| compound | symmetry | system | theory | remark | result |
|---|---|---|---|---|---|
| Ni<sub>2</sub>Al<sub>3</sub> intermetallic | P-3m1 | interstitial titanium (Ti<sub>i</sub>) | r2SCAN | not checked against measurements | relative formation energy of Ti (most stable site = 0) under extreme Ni-rich conditions, at which a native defect forms at no energy cost 0.00 eV; relative formation energy of Ti (most stable site = 0) under extreme Al-rich conditions, at which a native defect forms at no energy cost 0.00 eV; formation energy relative to the most stable Ti site, at the midpoint of the chemical potential range 0.00 eV |
| Al<sub>3</sub>Nb intermetallic | I4/mmm | titanium atom occupying a niobium lattice site (Ti<sub>Nb</sub>), Strukturbericht D0_22 | RPBE | not checked against measurements | relative formation energy of Ti (most stable site = 0) under extreme Al-rich conditions, at which a native defect forms at no energy cost 0.00 eV; relative formation energy of Ti (most stable site = 0) under extreme Nb-rich conditions, at which a native defect forms at no energy cost 0.89 eV; formation energy relative to the most stable Ti site, at the midpoint of the chemical potential range 0.00 eV |